Computed values

Calculations on Cu and Mg on each other's sites in CuMgF5 [C2/c] (charge: 0) with r2SCAN meta-GGA yield an energy cost of swapping two nearby atoms of 0.75 eV. Calculations on a silicon-for-hafnium substitution adjacent to a fluorine-for-oxygen substitution (Si_Hf–F_O) in ordered Hf0.5Zr0.5O2 [Pc] (chemically ordered alloy) with HSE06 hybrid DFT (remark: some electrons of F_O–Si_Hf(-2) may be the host's own) yield a (−1/−2) defect level above the top of the valence band of 5.10 eV and a (−1/−2) defect level below the bottom of the conduction band of 0.48 eV. With r2SCAN meta-GGA, we obtain for a (100)-oriented surface of Ca3Ga3Al2 [Cmcm] (Ca3Ga3Al2-terminated, with Ca3Ga3Al2 beneath) an out-of-plane displacement of outer calcium atoms (positive away from the slab centre) of 0.07 Å and an out-of-plane displacement of outer aluminum atoms (positive away from the slab centre) of -0.06 Å. Calculations on SrZrN2 [R-3m] with r2SCAN meta-GGA yield a formation energy of -1.56 eV per atom. With r2SCAN meta-GGA, we obtain for a (100)-oriented surface of Co3Ga2Al [P4/mmm] (terminated by half a plane of Ga2Al, with 3 Co beneath) an out-of-plane displacement of outer gallium atoms (positive away from the slab centre) of -0.12 Å and an out-of-plane displacement of outer aluminum atoms (positive away from the slab centre) of -0.16 Å. With r2SCAN meta-GGA, we obtain for a (001)-oriented surface of Ca3PtZn3 [C2/m] (Zn-terminated, with CaPt beneath) an out-of-plane displacement of outer zinc atoms (positive away from the slab centre) of -0.20 Å. With r²SCAN+rVV10, we obtain for a (110)-oriented surface of BaBi3 [Pm-3m] (terminated by half a plane of Bi, with BaBi beneath) an out-of-plane displacement of outer bismuth atoms (positive away from the slab centre) of -0.50 Å. Calculations on a (001)-oriented surface of BaLa2S4 [Pnma] (S-terminated, with S and Ba beneath) with r²SCAN+rVV10 yield a surface energy per unit area of 0.66 J m-2. With r2SCAN meta-GGA, we obtain for a (10-10)-oriented surface of NdGa2 [P6/mmm] (terminated by half a plane of Nd, with Ga beneath) an out-of-plane displacement of outer neodymium atoms (positive away from the slab centre) of -0.14 Å. Calculations on a (100)-oriented surface of AgInAl4Se8 [C2] (Se-terminated, with AlSe and AgInAl2Se4 beneath) with r²SCAN+rVV10 yield a surface energy per unit area of 0.58 J m-2. Calculations on a (100)-oriented surface of Sr6Y2Al4O15 [C2] (O-terminated, with O and SrYO beneath, from the bulk band edges) with HSE06 hybrid DFT yield an E_vac − E_VBM of 6.83 eV. With r2SCAN meta-GGA, we obtain for a (105)-oriented surface of Ba2Cu2CoO2S2 [I4/mmm] (terminated by half a plane of O, with Cu beneath) a calculated band gap at the surface of 0.53 eV.